Computed values

According to rev-vdW-DF2, the band of the Si-N stretch of NH bonded to Hf and Si (one mode per cell) at the reacting site after the step N-H* + Hf(NMe2)4 → N-Hf(NMe2)3* + HNMe2 on β-phase Si3N4 (0001) surface with areal densities of 6.0 NH2/nm² and 6.0 NH/nm² (1.5 nm² cell) (remark: not checked against measurements; the product may have lower forms) has a surface-normal component of the infrared intensity per cell of 29 km/mol.
At the r2SCAN ΔSCF on r2SCAN+rVV10 geometries level, a C atom (bonded to 3 H and C; 2.6 Å above the adsorbate-free surface's top heavy atom; one of 2 alike) of intact adsorbed SiH2(NEt2)2 on Ru(0001), with a quarter layer of O in hcp hollows (2×2) (coverage 0.57 per nm²) (remark: its lab check passed, but had no case like this; partly dissociated, with a bond stretched by over 18%; at best metastable, as a reacted form is lower; a bond of the surface opens) shows a C 1s binding energy (referenced to the Fermi level, calibrated to one measured line) of 284.44 eV.
According to PBEsol on r2SCAN+rVV10 geometries, a free-standing (010) slab of nonpolar orthorhombic (Pbcn) HfO2 with 6 cation layers (indexed on a 4.9 × 5.7 × 5.2 Å cell, with 1 H2O taken up on each face per 25 Å² cell) (remark: not checked against measurements; it may have no barrier to the lower form; only metastable) has an excess energy over the bulk monoclinic (P21/c) polymorph and free H2O molecules at 0 K of 272.9 meV per cation.
According to DD-PBE0 on HSE06 geometries, Li on Ga's site next to Sn on Ga's site in beta-Ga2O3 in C2/m (charge 0, spin 1/2, on the Ga site with 6 O at a mean 2.00 Å and the Ga site with 6 O at a mean 2.00 Å, about C1 symmetry, nucleus: Ga with 4 O at 1.81 to 1.90 Å, 1.9 Å from the atom with the most spin) (remark: the isotropic part lacks core polarization) has an isotropic hf interaction constant a of ⁶⁹Ga of -85.1 MHz and a dipolar hyperfine coupling T(⁶⁹Ga) (A∥ = A_iso + 2T) of 2.30 MHz.
According to hybrid DFT (HSE06), oxygen interstitial defect in amorphous In-Ga-Zn oxide of metal composition In:Ga:Zn = 2:1:2 (mean over sites) (remark: a learned potential made the glass; not checked against measurements; it may sooner change its charge at some sites; a lower hop is often missed) has a lowest single-hop barrier (charge -2, the spare oxide ion moves on) of 0.60 eV.
At the harmonic transition-state theory on rev-vdW-DF2 level, the conversion of adsorbed 1,3-cyclohexadiene into cyclo[CH2CHCHCHCHCH]* and H* on Rh(111) precovered with 7.9 CO/nm² (1.01 nm² cell, chd: 1,3-cyclohexadiene) (remark: this method missed its lab check on clean surfaces' barriers; any barrier to entering the layer is left out) shows a decadic logarithm of the reactive sticking coefficient at 300 °C in the absence of blocking by the layer of 0.0.
At the HISS level, an O vacancy with added NH near the interface of amorphous Al2O3 on amorphous InGaZnO4 (0.2 Å into the amorphous InGaZnO4 from interface 1) (remark: one site in one model; a lower structure may be missing; the passivant doesn't stay bonded at the defect; includes a wider rearrangement of the stack; an unsure charge correction; not checked against measurements) shows a defect passivation energy versus isolated N2 and H2 molecules, negative if exothermic, EF at mid-gap of amorphous InGaZnO4 of -0.44 eV and a ΔE_rxn for passivation from NH3 releasing H2 (exothermic negative), at mid-gap EF of amorphous InGaZnO4 of 0.78 eV.
At the RPBE//r2SCAN+rVV10 level, a neutral Pb atom on Si's site in clean Si(001)-2×1, strained by −1.5% in its plane (2.29 nm² cell) (remark: r2SCAN+rVV10 missed its lab check) shows a segregation energy to the 6th atomic layer from the 9th (negative = energetically favored) of -0.04 eV.
At the LAK on r2SCAN geometries level, InAlP2 in space group P-4m2 doped to 6.8×10²⁰ cm⁻³ with S on the P sublattice (3.12% of sites) (ordered alloy, periodic array of neutral dopants, at the undoped r2SCAN lattice, no spin-orbit coupling) (remark: the same calculation in HSE06 missed its lab check) shows an electron optical mass (pristine host, rigid-band model, same carrier concentration) of 0.462 m0 and an unscreened Drude plasma frequency of the pure host with equivalent rigid-band electron doping of 1.43 eV.
At the HSE06-D3//r2SCAN+rVV10 level, SiMe3Cl adsorbed on AlN(0001), with three F for every four top Al atoms (coverage 1.00 per nm², reacted: split into SiC3H9 (on F) and Cl (on Al), 1 Si-Cl bond opened) (remark: not checked against measurements; the slab has an unscreened polarization field; other products may be lower) shows a reaction energy for chemisorption from the gas, with reaction at the surface (negative = exothermic) of -2.26 eV.
At the hybrid DFT (HSE06) level, a native O interstitial neighboring a native O interstitial in monoclinic indium gallium zinc oxide InGaZnO4 in P2/m, monoclinic (with its cations ordered, net spin 1 μB at charge +1 and 0 μB at charge 0) (remark: one charge is never the lowest (negative U); the pair isn't bound at some charges) shows an ε(+/0) − Ev of 0.74 eV and an Ec − ε(+/0) of 2.28 eV.
According to rev-vdW-DF2, the band of the antisymmetric La-O stretch of OH bonded to La (one mode per cell) at the reacting site before the step La-O-H* + Hf(NMe2)4 → La-O-Hf(NMe2)3* + HNMe2 (earlier: LaCp3 binds at O-H and loses Cp as CpH, then H2O replaces the grafted group's Cp with OH, releasing CpH (twice)) on α-cristobalite SiO2(101) slab bearing 4.9 single silanols (≡Si-OH) per square nanometer of surface (1.6 nm² cell) (remark: not checked against measurements; other bonds also changed, which the equation doesn't show; less sure, as it couples to atoms that were held) has a surface-normal component of the infrared intensity per cell of 0.2 km/mol.
At the DFT (r2SCAN) level, an O atom (bonded to 4 Zn; 3.13 Å from the defect) at an O vacancy holding two H (charge 0; as two H on metals; the missing O was bonded to 4 Zn; nearest metals Zn at 2.0 Å, Zn at 2.1 Å, Zn at 2.4 Å, Zn at 2.8 Å and Zn at 2.9 Å) in gallium zinc oxide (amorphous, 1 Ga per 5 Zn) (remark: such values missed their lab check; a learned potential made the glass; includes a lasting rearrangement of the glass) shows a C_Q (e²qQ/h) of ¹⁷O of 2.07 MHz and an EFG asymmetry parameter η of 0.45.
According to DFT (r2SCAN), a vacant oxygen site near the boundary between amorphous SiO2 and the (-201) face of β-phase Ga2O3 (5.7 Å into the amorphous SiO2 from interface 1, at a site bonded to 2 Si) (remark: one site in one model; a metastable level in HSE06; not converged with the cell's size; the same calculation in HSE06 missed its lab check) has a thermodynamic transition level ε(+2/+1) relative to the β-Ga2O3 VBM of 1.75 eV.
At the B3LYP-D4/C-PCM level, the third transition state in the aqueous oxidation of the In-P bond of In(OH)2(H2O)-PH2 (a cluster model of InP) by H2O2 (4 further explicit waters, etchant at 1 mol/L, multistep oxidation; at this point: In-P breaks) shows an In–P distance to the leaving group of 3.495 Å and an abs(ν_imag) of 40 cm-1.
At the rev-vdW-DF2 level, *H2O2 → *OOH + *H on C6H6*-precovered Mo(110), 1.7 C6H6* nm⁻² (1.75 nm² cell) (remark: this method missed its lab check on clean surfaces' barriers; only an estimate, as no saddle converged; a reactant or product has no intact minimum) shows a transition-state energy referenced to the vapour-phase reactant of -0.66 eV.
According to PBEsol on rescaled r2SCAN geometries, a freestanding [111]-oriented nanowire, 0.77 nm in diameter, of cubic ScAl intermetallic in Pm-3m, cubic (14 atoms per repeat, as Al7Sc7) (remark: partly reconstructed from the ideal cut) has a maximum atomic magnetic moment of 0.29 μ_B, an algebraically smallest magnetic moment on any atom (largest moment defined as positive) of -0.25 μ_B and a signed sum of atomic magnetic moments in the 14-atom cell of 0.13 μ_B.
At the DFT (r2SCAN) level, an excess Ga atom in non-crystalline Ti37Al27C36 (relaxed from the largest voids, mean over sites) (remark: this method missed its lab check; a learned potential made the glass; an estimate, as the glass settled further at some sites; some hops don't start from their lowest state; single hops understate the barrier to diffusion) shows an E_sol at the TS of the minimum-barrier hop (vs. bulk Ga) of 1.44 eV.
According to rev-vdW-DF2, an ordered monolayer of the aminosilane C12H29NSi (O-H* + R-SiMe2(NMe2) → O-SiMe2R* + HNMe2, R = octyl) on Si(111), with one OH on each top Si atom (2.23 molecules per nm², 2 per cell) (remark: this kind of calculation missed its lab check) has a monolayer height, measured from the uncoated surface's highest atom to the molecules' highest atom with H omitted of 7.8 Å.
At the r2SCAN-D4/SMD//B3LYP-D4 with no outer waters level, the aqueous equilibrium [Ce(H2O)8]³⁺ + H2PO2⁻ ⇌ [Ce(H2PO2)(H2O)7]²⁺ + H2O (ligand, in any protonation state: hypophosphite) (remark: the same calculation in ωB97M-V/SMD missed its lab check; the method's mean absolute error on like measurements is 10.1 log units; Ce's f orbital was held fixed, which can move it by several kJ/mol) shows a decadic logarithm of the complexation constant at 25 °C of 7.6.
According to rev-vdW-DF2, SiH2Cl* on Si-terminated tetragonal MoSi2(112) with F* preadsorbed at 16.9 nm⁻² (1.24 nm² cell) (remark: this method missed its lab check on clean surfaces; the surface itself rearranges; the layer rearranges into a higher form than its reference, and a lower one may exist; the layer has a lower arrangement that the search missed; may include a further rebuilding of the surface) has a reaction energy to form it from the gases SiH4, HCl and H2 of -0.02 eV.
According to r2SCAN + Kubo-Greenwood on PBEsol geometries, Ti randomly substituted for Ni in orthorhombic nickel silicide NiSi in Pnma, orthorhombic (6.2 per 100 lattice sites, or 12% of the Ni sites, atoms at rest, averaged over directions) (remark: a cell changed shape, which a film might not allow) has a residual resistivity ρ0 of 174 μΩ cm and a residual resistivity per unit defect concentration of 28 μΩ cm per % of sites.
According to DFT (r2SCAN), substitutional Si at the Ti site of the Σ5 (310)[001] CSL symmetric tilt boundary in rock-salt TiN (substituting for Ti 3.3 Å from the boundary plane, one solute atom per 0.57 nm²) (remark: not checked against measurements) has a segregation energy E_seg (zero: solute substituting in bulk TiN, negative: bound) of 0.44 eV.
According to PBE0-D3(BJ)//ωB97X-D3(BJ), the gas-phase dissociative electron attachment e⁻ + VCp(OH) → VCp + OH⁻ (remark: not checked against measurements) has a thermochemical threshold at 0 K of 3.71 eV.
At the LAK on r2SCAN geometries level, an In atom (bonded to 6 O at 2.11 to 2.29 Å) in amorphous In2O3 (defect-free, quenched sample 5) (remark: such values missed their lab check, which had only other elements; a learned potential made the glass) shows a ¹¹⁵In nuclear quadrupole coupling constant (C_Q) of 137 MHz.
According to rev-vdW-DF2, SiCl4* on Si-terminated tetragonal WSi2(112) with Cl* preadsorbed at 8.0 nm⁻² (1.24 nm² cell) (remark: the surface itself rearranges; the layer has a lower arrangement that the search missed; may include a further rebuilding of the surface) has a net Bader charge of the adsorbate of 0.00 e, a change in surface work function after adsorption of 0.00 eV and a highest harmonic vibrational frequency of the adsorbate of 593 cm-1.
According to ωB97M-V/SMD//B3LYP-D4, the first transition state in the aqueous cleavage of the Ge-O bond of Ge(OH)3-OSiH3 (a cluster model of SiGe's oxide) by acid hydrolysis with H3O⁺ (1 further explicit water, etchant at 1 mol/L, associative path; at this point: Ge-O forms and H transfer) has a Wiberg bond order between the central Ge and the leaving O of 0.69, a central Ge atomic charge (IAO) of 1.77 e, a partial charge on the leaving oxygen from intrinsic atomic orbital analysis of -0.99 e and a Ge-O Wiberg bond order (forming bond) of 0.18.
At the LAK on r2SCAN geometries level, a Ga atom (bonded to 4 O at 1.82 to 1.97 Å) in gallium zinc oxide (amorphous, 1 Ga per 1 Zn) (defect-free, quenched sample 7) (remark: such values missed their lab check; a learned potential made the glass) shows a ⁷¹Ga NMR quadrupolar coupling parameter C_Q of 23.0 MHz.
At the RPBE//r2SCAN+rVV10 level, the reaction HF(g) → HF(surface, split or whole) on rearranged form of fluorinated hexagonal La2O3(0001), with F, after adsorbing 3.3 HF per nm² (1.20 nm² cell) (remark: not checked against measurements; a rebuilt layer, which a real surface needn't reach) shows a mean energy of reaction for building up this coverage from zero of -0.88 eV and an average ΔE of reaction over the coverage range from 1.7 per nm² to the present coverage of -1.14 eV.
At the r2SCAN+rVV10 level, Cd substituting for Ga in tetragonal ordered Ga0.5Al0.5Sb in P-4m2, tetragonal (an ordered alloy) shows a Bader charge on Cd for defect charge state q = -1 of 0.29 e.
At the binary-encounter-Bethe (BEB) theory on G0W0 levels//ωB97X-D3(BJ) level, gaseous AlF2 (name: aluminium difluoride) (remark: not checked against measurements) shows an electron-impact ionisation rate coefficient for Maxwellian electrons at kT = 2 eV of 9.2e-17 m³/s, an electron-impact ionisation rate coefficient for Maxwellian electrons at kT = 3 eV of 7.4e-16 m³/s, an electron-impact ionisation rate coefficient for Maxwellian electrons at kT = 5 eV of 5e-15 m³/s and an electron-impact ionisation rate coefficient for Maxwellian electrons at kT = 10 eV of 2.9e-14 m³/s.
At the rev-vdW-DF2 level, Al(CH3)3* → Al(CH3)2* + CH3* on the (111) face of Al3Sc, Al/Sc-terminated, with 8.6 CH3 nm⁻² preadsorbed (1.16 nm² cell) (remark: the barrier may be too high, as the path starts above the reactants' lowest state) shows a dTS(Al-C), breaking bond of 2.72 Å, a transition-state imaginary-mode wavenumber with immobile slab atoms, sign dropped of 206 cm-1, a net Bader charge of the adsorbate at the transition state of -0.61 e and a zero-point vibrational energy correction to the forward reaction barrier of 0.00 eV.